Calculated properties

Calculations on CGeSi4 (P3m1, trigonal) with r2SCAN yield a calculated density of 3.184 g/cm^3, an average nearest-neighbor distance ⟨dNN⟩ of 2.137 Å, a lattice parameter a of 3.629 Å, a cell length c of 9.007 Å and an average distance from the C site to its 4 nearest neighbors of 2.102 Å. With PBEsol, we obtain for γ-TiAl (P4/mmm, tetragonal) a volume of 15.8 Å3/atom. With MS-PBEl, we obtain for YScTi (I4mm) (on the lattice of YScZr) a near-Fermi-level density of states (DOS, window half-width ≈ 0.2 eV) of 1.786 states/eV per atom and a mean magnitude of the group velocity on the Fermi surface of 1.843 10⁵ m/s. With PET-OMAD-S (machine-learned potential), we obtain for VPd2Ag (P4/mmm, tetragonal) a modulus of rigidity (Hill average) of 65.01 GPa, a Young's modulus (Voigt–Reuss–Hill average) of 172.8 GPa, a C11 of 282.8 GPa, a C12 of 87.91 GPa, a C13 of 137.3 GPa and a C33 of 228.6 GPa.